{"formula": "TaNbO5", "sg": "P2/m", "case": "H substituting for O (site 2 of 6), 1 in 20", "xc": "SevenNet-0 (machine-learned potential)", "ΔE_sub [eV]": 3.5}
{"formula": "ordered Mg₀.₅Cd₀.₅Te", "sg": "P4̄m2", "case": "Sb incorporated on the Te sublattice, 1 in 16", "xc": "SevenNet-0 (machine-learned potential)", "ΔE_sub [eV]": 1.0}
{"formula": "ordered Mg₀.₈Cd₀.₂O", "sg": "I4/m", "case": "Cu incorporated on the Cd sublattice, 1 in 4", "xc": "PBE", "ΔE_sub [eV]": 0.9}
{"formula": "CoNi₂Al₃", "sg": "P3̄m1", "case": "Zn incorporated on the Co sublattice, 1 in 6", "xc": "MACE-MPA-0 (machine-learned potential)", "ΔE_sub [eV]": 1.3}
{"formula": "TaPO₅", "sg": "C2/c", "case": "Sn incorporated on the P sublattice, 1 in 4", "xc": "PET-OMat-S (machine-learned potential)", "ΔE_sub [eV]": 5.4}
{"formula": "Ni2AgSn", "sg": "Fm-3m", "case": "Li substituting for Ni, 1 in 16", "xc": "PBE", "ΔE_sub [eV]": -0.7}
{"formula": "ordered Ge₀.₃₇₅Si₀.₆₂₅", "sg": "Pm", "case": "Al incorporated on the Si sublattice (site 5 of 5), 1 in 20", "xc": "optB88-vdW", "remark": "doubtful: it includes the strain energy of another functional's geometry", "ΔE_sub [eV]": 0.4}
{"formula": "Hf₂TaWC₃", "sg": "R3m", "case": "Nb incorporated on the Ta sublattice, 1 in 4", "xc": "PBE", "ΔE_sub [eV]": 0.1}
{"formula": "Ir₂PtNiSi₄", "sg": "Pm", "case": "Ru incorporated on the Ir sublattice (next to 2 Ir, 2 Ni and 6 Si), 1 in 8", "xc": "PET-OMAD-S (machine-learned potential)", "ΔE_sub [eV]": 0.3}
{"formula": "InAlSb2", "sg": "P-4m2", "case": "Te substituting for Sb, 1 in 16", "xc": "PET-MAD-S 1.6 (machine-learned potential)", "ΔE_sub [eV]": -0.3}
{"formula": "Th2SbN2", "sg": "I4/mmm", "case": "Bi substituting for Sb, under -2% of biaxial strain in the (001) plane, 1 in 5", "xc": "PBEsol", "ΔE_sub [eV]": 0.1}
{"formula": "Ca₂SrMgSi₂", "sg": "P2₁/c", "case": "Ti incorporated on the Ca sublattice (8-fold site), 1 in 8", "xc": "PW91", "remark": "doubtful: it includes the strain energy of another functional's geometry", "ΔE_sub [eV]": 1.5}
{"formula": "TiMoN2", "sg": "P-3m1", "case": "C substituting for N, 1 in 18", "xc": "PBEsol", "ΔE_sub [eV]": 2.1}
{"formula": "Pb3Sn2S4Se", "sg": "Cm", "case": "Sb substituting for Sn (next to 3 S and 3 Se), 1 in 6", "xc": "PBE", "ΔE_sub [eV]": 1.0}
{"formula": "Sr2SeS", "sg": "P4/mmm", "case": "Sb substituting for Se, 1 in 8", "xc": "PET-OMat-S (machine-learned potential)", "ΔE_sub [eV]": 3.4}
{"formula": "W3MoO12", "sg": "P4", "case": "Nb substituting for W (site 3 of 3), 1 in 6", "xc": "PET-OMAD-S (machine-learned potential)", "ΔE_sub [eV]": -0.1}